Simulation summary

TaW2N3 [P-62m] / GGA-PBEsol (remark: doubtful) / density of states within about 0.2 eV of the Fermi level: 0.458 states/eV per atom
Be2PI [R3m, #160], freestanding sheet, 1 layer / DFT-LDA (remark: doubtful) / electron affinity: 2.95 eV
K2Se [I4/mmm], Cl substituting for Se, under +1.5% of biaxial strain in the (001) plane, 1 in 8 / GGA-PBEsol / lattice constant a: 5.468 Å / lattice constant c: 7.624 Å / mean distance from the doped site to its 8 nearest neighbours: 3.443 Å / change in volume per atom: 1.104 %
Ta3V3B4 [P2/m, #10], neutral vanadium vacancy (6-fold site), 30-atom cell / r2SCAN meta-GGA / density of states within about 0.4 eV of the Fermi level: 0.428 states/eV per atom
Ta3Nb [Fm-3m, #225], substitutional lithium impurity at the tantalum site (next to 4 Nb and 4 Ta), 1 in 24 / optB88-vdW / density of states within about 0.4 eV of the Fermi level: 1.243 states/eV per atom
Ge2STe [Cm], (010) surface, 8.1 Å film / SevenNet-l3i5 (machine-learned potential) / surface energy: 0.20 J/m2
CoNiAl2 [P2/m, #10], substitutional copper impurity at the nickel site, 12.5% Cu / GGA-PBE / density of states within about 0.4 eV of the Fermi level: 0.720 states/eV per atom / spin polarisation near the Fermi level: -32.16 % / largest spin moment on one atom: 0.710 μB
TaNbN [P3m1] / GGA-PBEsol / bulk modulus: 270 GPa
YRu3B2 [P6/mmm, #191], substitutional carbon impurity at the boron site, 8.33% C / r2SCAN meta-GGA / lattice constant a: 5.484 Å / lattice constant c: 3.008 Å / mean distance from the doped site to its 6 nearest neighbours: 2.131 Å / change in volume per atom: -0.320 %
Rh3Si2 [P-3m1, #164], substitutional platinum impurity at the rhodium site (12-fold site), 1 in 18 / r2SCAN+rVV10 (remark: doubtful: it includes the strain energy of another functional's geometry) / substitution energy: 0.24 eV
Co2AgCu4 (100) [C2/m, #12], 10.5 Å film / GGA-PBE / density of states within about 0.2 eV of the Fermi level: 0.755 states/eV per atom / spin polarisation near the Fermi level: -57.27 % / largest spin moment on one atom: 1.784 μB
Cu2GaAlO4 (001) [Pnnm, #58], 7.3 Å film / HSEsol / calculated smallest direct gap: 2.446 eV
GeSb2SeTe3, freestanding sheet / DFT-LDA (remark: doubtful) / ionization energy: 4.63 eV
Si3C (100) [Pmn2_1, #31], 10.0 Å film / GGA-PBEsol / ionization energy: 4.86 eV
Sb4Se3Te3 [Pmn2_1, #31] / DFT-LDA (remark: doubtful: the gap is so narrow that the bands may be inverted) / mean electron mass: 0.16 m_e
HfGeO4 [Cmmm, #65], substitutional silicon impurity at the germanium site, 1 in 4 / AM05 (remark: doubtful: it includes the strain energy of another functional's geometry) / substitution energy: -2.49 eV